DFT results

[DFT-PBEsol] sodium scandium bismuth antimonide Na2ScBiSb (P4/nmm), +2.4% biaxial strain in the (001) plane, other dimensions held (remark: doubtful): strain energy = 9.701 meV/atom
[DFT-PBE] ordered AlP0.5As0.5 (R3m), -1.5% biaxial strain in the (0001) plane: strain energy = 5.448 meV/atom, average in-plane stress (σ_xx + σ_yy)/2 (tensile > 0) = -2.640 GPa
[PET-OMAD-S (machine-learned potential)] HfSi2O6 (C2), +1.6% biaxial strain in the (001) plane, other dimensions held: strain energy = 1.595 meV/atom, average in-plane stress (σ_xx + σ_yy)/2 (tensile > 0) = 1.054 GPa
[DFT (r2SCAN)] AuIn4 (Ccce), +1% biaxial strain in the (010) plane (remark: doubtful): strain energy = 1.051 meV/atom
[DFT (LDA)] ZnO (F-43m), -4.5% biaxial strain in the (110) plane: strain energy = 26.79 meV/atom, average in-plane stress (σ_xx + σ_yy)/2 (tensile > 0) = -7.955 GPa
[DFT-PBE] ordered Sn0.5Ge0.5Te (P4/mmm), -1% biaxial strain in the (100) plane: strain energy = 1.353 meV/atom, average in-plane stress (σ_xx + σ_yy)/2 (tensile > 0) = -0.791 GPa
[DFT-PBEsol] GeSi13 (R3m), +3.6% biaxial strain in the (0001) plane: strain energy = 32.59 meV/atom, average in-plane stress (σ_xx + σ_yy)/2 (tensile > 0) = 6.793 GPa
[CHGNet 0.3.0 (machine-learned potential)] B2 LaHg, +1.5% biaxial strain in the (001) plane: strain energy = 0.206 meV/atom, average in-plane stress (σ_xx + σ_yy)/2 (tensile > 0) = 0.144 GPa
[MACE-MPA-0 (machine-learned potential)] Ga2AlN2As (P3m1), +2.4% uniaxial strain along [11-20]: strain energy = 2.795 meV/atom, axial stress under uniaxial loading (tensile positive) = 2.602 GPa
[rigid-ion Morse (force field)] barium zirconium titanium oxide Ba2ZrTiO6 (Fm-3m), -0.5% uniaxial strain along [111]: strain energy = 0.283 meV/atom, axial stress under uniaxial loading (tensile positive) = -1.298 GPa
[PET-OMAD-S (machine-learned potential)] InAlPAs (Pmm2), +0.5% uniaxial strain along [001]: strain energy = 0.102 meV/atom, axial stress under uniaxial loading (tensile positive) = 0.280 GPa
[SevenNet-0 (machine-learned potential)] Chevrel-phase Mo6PbS8, -1.5% biaxial strain in the (0001) plane: strain energy = 2.497 meV/atom, average in-plane stress (σ_xx + σ_yy)/2 (tensile > 0) = -1.422 GPa
[DFT-PBEsol] yttrium scandium tantalum oxide YScTa2O8 (P2), +1.5% biaxial strain in the (001) plane: strain energy = 3.932 meV/atom, average in-plane stress (σ_xx + σ_yy)/2 (tensile > 0) = 3.728 GPa
[PET-OMat-S (machine-learned potential)] Zn6S5Se (P3m1), +0.75% biaxial strain in the (0001) plane: strain energy = 1.020 meV/atom, average in-plane stress (σ_xx + σ_yy)/2 (tensile > 0) = 1.036 GPa
[r2SCAN+rVV10] PbO (plumbous oxide) (Pmn2_1), +0.75% biaxial strain in the (010) plane: strain energy = 0.323 meV/atom, average in-plane stress (σ_xx + σ_yy)/2 (tensile > 0) = 0.619 GPa
[SCAN] cubic boron monoarsenide, +1% biaxial strain in the (001) plane: strain energy = 2.540 meV/atom, average in-plane stress (σ_xx + σ_yy)/2 (tensile > 0) = 3.207 GPa
[DFT-PBEsol] ordered Sc0.5Al0.5N (P3m1), +0.75% uniaxial strain along [0001]: strain energy = 0.194 meV/atom, axial stress under uniaxial loading (tensile positive) = 0.672 GPa
[SevenNet-0 (machine-learned potential)] ordered ZnS0.5Se0.5 (P3m1), +2% biaxial strain in the (0001) plane: strain energy = 6.404 meV/atom, average in-plane stress (σ_xx + σ_yy)/2 (tensile > 0) = 2.287 GPa
[PET-OMAD-S (machine-learned potential)] zinc-blende GaBi (F-43m), -0.5% uniaxial strain along [110]: strain energy = 0.109 meV/atom, axial stress under uniaxial loading (tensile positive) = -0.223 GPa
[MACE-MPA-0 (machine-learned potential)] barium scandium tantalum oxide Ba2ScTaO6 (Pmm2), +3% uniaxial strain along [100], other dimensions held: strain energy = 10.49 meV/atom, axial stress under uniaxial loading (tensile positive) = 7.302 GPa
[optB86b-vdW+U] rhombohedral barium metatitanate (R3m), +0.8% biaxial strain in the (0001) plane (remark: doubtful): strain energy = 1.673 meV/atom, average in-plane stress (σ_xx + σ_yy)/2 (tensile > 0) = 2.840 GPa
[DFT (r2SCAN)] intermetallic Ni2Cu3 (C2/m), -4.5% biaxial strain in the (001) plane: strain energy = 41.73 meV/atom, average in-plane stress (σ_xx + σ_yy)/2 (tensile > 0) = -13.88 GPa
[DFT-PBEsol] LiNbO3-type lithium metatantalate, -3% biaxial strain in the (0001) plane: strain energy = 15.47 meV/atom, average in-plane stress (σ_xx + σ_yy)/2 (tensile > 0) = -7.755 GPa
[DFT-PBEsol] ordered Sn0.75Ge0.25Te (R3m), -3.6% uniaxial strain along [11-20], other dimensions held: strain energy = 10.74 meV/atom, axial stress under uniaxial loading (tensile positive) = -3.203 GPa